First-principles data

rev-vdW-DF2 predicts that adsorbed SiH₃SiHSiH₃ on the mixed Co/Si-terminated (100) surface of CoSi with an ethylcyclopentadienyl (EtCp) precoverage of 1.9 per nm² (1.56 nm² cell) (remark: this method missed its lab check on clean surfaces) has a formation energy relative to SiH₄(g) and H₂(g) of -2.92 eV.